First-principles data

Calculations on LiHSe (lithium hydroselenide) (P6₃/m) with PBE yield a crystal density of 2.30 g/cm³, a ΔE vs. competing phases of 17 meV per atom and an energy of cohesion of 2.80 eV/atom.

With r²SCAN+rVV10, we obtain for SrPd₂Zn₂ (I4/mmm) a bulk modulus B of 79 GPa.